First-principles data

Task: estimate the PBEsol result for tetragonal BC2Sc2 (space group I4/mmm).
Answer: electron-phonon resistivity at 300 K 17.8 μΩ cm

Q: What does PBEsol give for orthorhombic Ba2IrN2Pt (space group Pmmm)?
A: The electron-phonon resistivity at 300 K is 5.0 μΩ cm.

Q: What does PBEsol give for tetragonal lithium monosilicide (space group P4/mmm)?
A: The electron-phonon resistivity at 300 K is 6.1 μΩ cm.

Q: What does PBEsol give for LaIrC (space group P42/mmc)?
A: The electron-phonon resistivity at 300 K is 12.9 μΩ cm.

Q: What does r2SCAN give for CaHg2 (space group P6/mmm)?
A: The electron-phonon resistivity at 300 K is 24.2 μΩ cm.

Q: What does r2SCAN give for tetragonal ordered Ba0.25Ca0.75Hg (space group P4/mmm)?
A: The electron-phonon resistivity at 300 K is 21.9 μΩ cm.

Task: estimate the r2SCAN result for cubic Be2CuNi (space group Fm-3m).
Answer: electron-phonon resistivity at 300 K 5.3 μΩ cm

Q: What does PBEsol give for orthorhombic nickel monosilicide (space group Pmmn)?
A: The electron-phonon resistivity at 300 K is 9.6 μΩ cm.
Measurements on NiSi (Pnma) find a resistivity of 10.5 μΩ cm (298 K).